DFT results

Crystal  Space group  Case  Theory  Remark  Result
Rb3ClBr2  Immm  -  DFT-PBEsol  -  max. Γ phonon freq. (computed cell) 120.7 cm-1
RuSi  Pnma, #62  lattice parameters set to NiSi values  DFT-r2SCAN  -  average nearest-neighbor distance 2.315 Å; avg. NN distance at the Ru site (10 neighbors) 2.478 Å
Fe7Ni  Im-3m, #229  -  DFT-HSE06  without LO-TO splitting  maximum zone-center phonon frequency (no LO-TO splitting) 288 cm-1
Cs2K2Mg4Bi3Sb  I4mm  -  PET-OMat-S (machine-learned potential)  -  heat of formation -0.49 eV per atom